Simulation summary

[DD-RSH-CAM] Sr2ZnTe2F2 (P-4m2), +2.4% biaxial strain in the (100) plane: calculated minimum vertical band gap = 2.904 eV
[TPSSh] RbTl2TaO4 (Cm): calculated minimum vertical band gap = 4.056 eV
[optB88-vdW] In3AlP2As2 (R3m): calculated minimum vertical band gap = 0.386 eV
[optB88-vdW] CaOBr (C2/m): calculated minimum vertical band gap = 2.874 eV
[HISS] YAl2N3 (Cmc2_1), on the lattice of InAl2N3: calculated minimum vertical band gap = 4.598 eV
[DFT-HSE06] MgCa4O5 (I4/m): calculated minimum vertical band gap = 5.954 eV, harmonic average of the effective mass of holes over crystal directions = 0.867 m_e
[HISS] Be2SnSiAs4 (I-4), -0.8% biaxial strain in the (110) plane: calculated minimum vertical band gap = 1.827 eV, elastic strain energy = 1.536 meV per atom, ⟨σ∥⟩ (tension positive) = -1.539 GPa
[DFT-HSE06] Cs2LiInCl6 (P-3m1), +1.5% uniaxial strain along [1-100]: calculated minimum vertical band gap = 5.090 eV, elastic strain energy = 0.401 meV per atom, axial stress under uniaxial loading (tensile positive) = 0.277 GPa